Simulation summary

[MS0] Y3CuSi2Al3 [P-62m]: volume per atom = 19.1 Å3/atom
[DFT-HSE06] Y6Al2CrN3 [C2/m] (remark: not the ground state): volume per atom = 20.2 Å3/atom
[DFT-HSE06] Au2Cu2SnSb [R3m]: volume per atom = 20.4 Å3/atom
[DFT-r2SCAN] MgGa2Se4 (magnesium gallium selenide) [P-42m]: volume per atom = 25.4 Å3/atom
[DFT (LDA)] TaNi6Cd [P4/mmm]: volume per atom = 11.8 Å3/atom
[DFT-r2SCAN] GeC (germanium carbide) [P-6m2], -1% (0001) biaxial strain: volume per atom = 11.9 Å3/atom
[r²SCAN+D3(BJ)] TiNbSe4 [P2/m]: volume per atom = 21.8 Å3/atom
[DFT-HSE06] ThNBr (thorium nitride bromide) [P4/nmm], -0.5% (001) biaxial strain (remark: doubtful: it relaxed to a cell whose proportions differ from the given one's by over 8%): volume per atom = 24.2 Å3/atom
[r²SCAN+SOC] MgZrCuAg [F-43m]: volume per atom = 17.5 Å3/atom
[optB86b-vdW] Ti2NbPd [Fm-3m]: volume per atom = 15.9 Å3/atom
[DFT-PBEsol] Cs2PbBrI3 [Immm], +0.8% (001) biaxial strain: volume per atom = 49.9 Å3/atom
[rev-vdW-DF2] HfZrSn2Se8 [I-4m2]: volume per atom = 28.1 Å3/atom